DFT results

## intermetallic La6ZnIn [I4/mmm]
DFT-r2SCAN results
rigidity modulus: 18.7 GPa
Young's modulus: 47.4 GPa
Poisson coefficient: 0.27
density: 6.17 g/cm^3
bulk modulus: 33.5 GPa
universal anisotropic index: 1.3

## rubidium copper magnesium selenide (RbCuMgSe2) [Cmme]
r²SCAN+rVV10 results
rigidity modulus: 11.8 GPa
Young's modulus: 30.7 GPa
Poisson coefficient: 0.30
density: 4.17 g/cm^3
bulk modulus: 25.0 GPa
universal anisotropic index: 1.1

## La6BiSb2As3 [C2/m]
r²SCAN+rVV10 results
rigidity modulus: 37.5 GPa
Young's modulus: 93.8 GPa
Poisson coefficient: 0.25
density: 6.48 g/cm^3
bulk modulus: 63.0 GPa
universal anisotropic index: 1.1

## yttrium iron germanide (Y4FeGe8) [Pmm2]
DFT-r2SCAN results
rigidity modulus: 48.5 GPa
Young's modulus: 121 GPa
Poisson coefficient: 0.25
density: 6.18 g/cm^3
bulk modulus: 78.4 GPa
universal anisotropic index: 0.60